Simulation summary

Ge(100)-(2×1) + 1 Cl per dimer atom + 18.8 O/nm², reaction O(g) → O(surface), 1.28 nm² cell | r2SCAN+rVV10 (remark: this method missed its lab check on metals; a rebuilt layer, which a real surface needn't reach) | average reaction energy from zero to this coverage: -5.39 eV